Simulation summary

According to PBEsol on r²SCAN+rVV10 geometries, the Pt(111)/w-Al₀.₆₇Sc₀.₃₃N(0001)/Pt(111) capacitor in short circuit (8 cation planes thick, ordered alloy with zigzag chains of the rarer cation, fcc Pt strained to fit the film, abrupt single-domain model, with 1/3 H added for each outermost cation at its top interface, polarized toward the top interface) (remark: not checked against measurements; includes any change in the interface's reconstruction) has an energy change from the stoichiometric interface (relative to H2 at 0 K, uncorrected) of -0.30 eV per H added.